Computed values

With SevenNet-l3i5 (machine-learned potential), we obtain for Cu3Zn2S5 (I4/mmm) a bulk modulus of 92 GPa.

Calculations on ordered W₀.₅Mo₀.₅Ni₃ (P6̄m2) with MACE-MPA-0 (machine-learned potential) yield a V/N of 12.0 Å³/atom.

With PBE, we obtain for VCrS₄ (Cmmm) (keeping the CrMnS₄ lattice) an electronic density of states near the Fermi level (within about 0.2 eV) of 0.597 states/eV per atom, a spin polarization near the Fermi level of 82.90 % and a largest single-site spin moment (m_max) of 2.346 μ_B.

Calculations on ordered W₀.₅Mo₀.₅S₁.₇₅Se₀.₂₅ (Cm) (biaxially strained by +1.2% in the (100) plane) with PET-OMat-S+D3(BJ) (machine-learned potential) yield a strain energy per atom of 4.124 meV atom⁻¹ and an average of the two in-plane principal stresses (tension taken as positive) of 3.007 GPa.

With MACE-MPA-0 (machine-learned potential), we obtain for InZr₂B (P6₃/mmc) a bulk modulus of 96 GPa.

With PBE, we obtain for Pd2Ni3 (Immm) (spins ferromagnetic) a formation energy of 0.04 eV per atom.

With SCAN, we obtain for RuCo (R3̄m) (remark: not the ground state) a calculated energy band gap of 0.00 eV.

Calculations on wurtzite GaAs (P63mc) with PBE yield a calculated min. direct gap of 0.469 eV. Experimentally, GaAs (zincblende, F-43m) has a band gap of 1.43 eV.